Computed values

Crystal	Space group	Case	Theory	Remark	Result	lab value
CeZr	R-3m	+1.5% biaxial strain in the (0001) plane, other dimensions held	DFT (PBE)	-	DOS near EF (about ±0.2 eV) 2.651 states/eV per atom; Fermi velocity averaged over the Fermi surface 2.354 10⁵ m/s; total energy per atom referenced to zero strain 4.140 meV atom⁻¹; mean in-plane stress σ∥ (positive = tensile) 1.991 GPa	-
LaRbAsCl	R3m	(0001) biaxial strain, ε = +1%	PBE+D3(BJ)	-	computed minimum vertical band gap 1.887 eV	-
BPO4	P1	(001) biaxial strain, ε = -1%	DFT (PBEsol)	-	distance from O to its farthest first-shell neighbor 1.650 Å; strain along the (001) plane normal 0.261 %	-
wurtzite BN	-	ε_[0001] = +2%, uniaxial	PBE+D3(BJ)	-	lowest optical phonon frequency at Γ (imaginary shown as negative) 470.3 cm⁻¹; mean high-frequency relative permittivity 4.642	unstrained BN (phase not stated): electronic permittivity 4.5
MoWS4	P-6m2	-	PET-MAD-S 1.6+D3(BJ) (machine-learned potential)	without LO-TO splitting	highest-frequency Γ mode without LO–TO splitting 442 cm⁻¹	-
Ag3LaBa2O7	Pmmm	-	DFT (PBEsol)	-	formation enthalpy -1.63 eV atom⁻¹	-
TiZrBa2O6	Amm2	(001) biaxial strain, ε = -1.5%	DFT (PBEsol)	doubtful	mh* (harmonic average over directions) 1.264 mₑ	-
Re2AuCuO8	I-4	-	SevenNet-l3i5 (machine-learned potential)	-	volume per atom 13.9 Å^3/atom	-
ZrFe4Si2	P42/mnm	-	DFT (PBE)	-	cell length a 6.905 Å; unit-cell edge length c 3.725 Å	a = 7.004, c = 3.755 Å (X-ray diffraction)
Si8C3Ge5	Cm	(001) biaxial strain, ε = +2.4%	DFT (PBEsol)	doubtful	total energy per atom referenced to zero strain 7.941 meV atom⁻¹	-
InVCSn	P3m1	at 2 GPa	DFT (PBE)	-	cell length a 3.413 Å; unit-cell edge length c 7.651 Å; density ρ 6.380 g cm⁻³; mean distance to the closest neighbouring atom 2.148 Å; shortest Sn–neighbor distance in the first coordination shell 2.865 Å; distance from Sn to its farthest first-shell neighbor 2.865 Å	-
Al3GaO6	R-3	+2% biaxial strain in the (0001) plane	DFT (PBEsol)	-	cell length a 4.927 Å; unit-cell edge length c 26.00 Å; density ρ 4.497 g cm⁻³; mean distance to the closest neighbouring atom 1.892 Å; shortest Al–neighbor distance in the first coordination shell 1.875 Å; distance from Al to its farthest first-shell neighbor 2.009 Å	-